DFT results

Calculations on NiGeN2 (space group P63/mmc) with HSE (remark: without LO-TO splitting) yield a maximum zone-center phonon frequency (no LO-TO splitting) of 755 cm-1.

With GGA-PBEsol, we obtain for SrPdAl3 (space group I4mm, tetragonal) (remark: without LO-TO splitting) a maximum zone-center phonon frequency (no LO-TO splitting) of 312 cm-1.

With PET-OMAD-S (machine-learned potential), we obtain for In2Ga5Sb7 (space group I-4m2) (remark: without LO-TO splitting) a maximum zone-center phonon frequency (no LO-TO splitting) of 213 cm-1.

With r²SCAN, we obtain for Ti2GeC (space group R3m, rhombohedral) (remark: without LO-TO splitting) a maximum zone-center phonon frequency (no LO-TO splitting) of 632 cm-1.

With GGA-PBEsol, we obtain for Mg4S2SeTe (space group Cm) (remark: without LO-TO splitting) a maximum zone-center phonon frequency (no LO-TO splitting) of 327 cm-1.

With EAM (force field), we obtain for Mo7Ag (space group P4/mmm, tetragonal) (remark: without LO-TO splitting) a maximum zone-center phonon frequency (no LO-TO splitting) of 277 cm-1.

With GGA-PBEsol, we obtain for K2TaNbO6 (space group Imm2, orthorhombic) (-2% biaxial strain in the (010) plane) (remark: without LO-TO splitting) a maximum zone-center phonon frequency (no LO-TO splitting) of 945 cm-1.

With HSE, we obtain for NiSi2P3 (space group Imm2, orthorhombic) (+3% uniaxial strain along [100]) (remark: without LO-TO splitting) a maximum zone-center phonon frequency (no LO-TO splitting) of 526 cm-1.

Calculations on Si4GeSn3 (space group P-43m, cubic) with PET-OMat-S (machine-learned potential) (remark: without LO-TO splitting) yield a maximum zone-center phonon frequency (no LO-TO splitting) of 349 cm-1.

Calculations on Zn2La2CuAgP4 (space group Cm) with r²SCAN (remark: without LO-TO splitting) yield a maximum zone-center phonon frequency (no LO-TO splitting) of 324 cm-1.

With PET-MAD-S 1.6 (machine-learned potential), we obtain for Ti3WPd2 (space group Cmmm, orthorhombic) (at 4.5 GPa) (remark: without LO-TO splitting) a maximum zone-center phonon frequency (no LO-TO splitting) of 277 cm-1.

Calculations on CaLaCdCu (space group F-43m) with DFT-LDA (remark: without LO-TO splitting) yield a maximum zone-center phonon frequency (no LO-TO splitting) of 173 cm-1.

With PET-OMAD-S (machine-learned potential), we obtain for Ca2PdAu (space group Amm2, orthorhombic) (remark: without LO-TO splitting) a maximum zone-center phonon frequency (no LO-TO splitting) of 206 cm-1.

With r²SCAN, we obtain for RbSnGaF6 (space group P1, triclinic) (on the lattice of RbSnAlF6) (remark: doubtful; without LO-TO splitting) a maximum zone-center phonon frequency (no LO-TO splitting) of 575 cm-1.

Calculations on wurtzite BeS (space group P63mc, hexagonal) (+0.75% biaxial strain in the (11-20) plane) with SevenNet-l3i5+D3(BJ) (machine-learned potential) (remark: without LO-TO splitting) yield a maximum zone-center phonon frequency (no LO-TO splitting) of 577 cm-1.

Calculations on In2AlBAs4 (space group Amm2) (+2.25% biaxial strain in the (001) plane) with N12 (remark: without LO-TO splitting) yield a maximum zone-center phonon frequency (no LO-TO splitting) of 513 cm-1.